Computed values

ordered Sc0.25Ga0.5Al0.25N (Cmmm, orthorhombic) was studied in WC, where its electron band mass equals 0.21 m_0. Within PET-OMat-S (machine-learned potential), ZnAl4As4S (R3m, rhombohedral) is found to have a bulk modulus B of 66 GPa. Sn3SiO8 (Immm) was studied in r2SCAN+rVV10, where its heat of formation equals -2.11 eV per atom. YHfZr2N (P4/mmm, tetragonal) was studied in PET-MAD-S 1.6 (machine-learned potential) (remark: without LO-TO splitting), where its highest optical phonon frequency at Γ equals 469 cm^-1. Ti2MoCu (P4/mmm) was studied in SCAN, where its volume equals 15.0 Å³/atom. BaPbZnO2Br2 (Cm, monoclinic) was studied in PBEsol, where its directional harmonic mean hole mass ⟨1/m_h*⟩⁻¹ equals 1.480 m_0, its Hill shear modulus equals 18.51 GPa, its E_VRH equals 47.74 GPa, its Voigt-Reuss-Hill Poisson ratio ν_VRH equals 0.290 and its polycrystalline longitudinal sound velocity equals 3.143 km s⁻¹. InGeSb (P3m1, trigonal) was studied in vdW-DF3-opt1, where its volume equals 25.6 Å³/atom. Within PET-OMat-S (machine-learned potential), NiAuIn2 (P-3m1) is found to have an elastic modulus C44 of 31.84 GPa, a Voigt-Reuss-Hill Poisson ratio ν_VRH of 0.354, a polycrystalline longitudinal sound velocity of 3.335 km s⁻¹, a v_t (polycrystal) of 1.587 km s⁻¹ and a Debye temperature derived from elastic moduli of 194.4 K.